{"formula": "an α-In2Se3-type monolayer of Al2SeTe2 (Se-Al-Te-Al-Te from the bottom)", "case": "the polar form is the one with its fourfold metal below, uniform polarization reversal at fixed lattice, starting with the fourfold metal below and sixfold above, s is the path length over all atoms", "xc": "r2SCAN+rVV10", "remark": "not checked against measurements", "central-anion displacement above the metal mid-height at s = 2.9 Å [Å]": -0.10, "central-anion displacement above the metal mid-height at s = 3.31 Å [Å]": -0.20, "central-anion displacement above the metal mid-height at s = 3.61 Å [Å]": -0.26, "central-anion displacement above the metal mid-height at s = 3.9 Å [Å]": -0.32, "central-anion displacement above the metal mid-height at s = 4.24 Å [Å]": -0.36, "central-anion displacement above the metal mid-height at s = 4.54 Å [Å]": -0.38}